At the HSE06 on r²SCAN geometries level, an O atom (bonded to 1 In, 1 Ga and 2 Zn; 3.49 Å from the defect) at interstitial H (charge -1; as H on metal; nearest metals In at 1.7 Å, Zn at 2.5 Å, Ga at 2.7 Å, Ga at 2.7 Å and Ga at 3.6 Å) in amorphous InGaZnO4 generated with a cooling rate of 3 K/ps (remark: such values missed their lab check; a learned potential made the glass; usually not the lowest form at this charge; includes a lasting rearrangement of the glass) shows a quadrupole coupling C_Q of ¹⁷O of 3.49 MHz.